Computed values

sulfur substituting for aluminum at the (211) twin boundary in θ-CuAl2, X_Al substitutional at the GB, distance to GB plane 1.2 Å, one X atom per 0.74 nm²
functional: DFT (r2SCAN)
remark: not checked against measurements; the solute relaxes over 1 Å off that site
solute segregation energy, referenced to a substitutional site in bulk CuAl2 (negative values favour segregation): -0.20 eV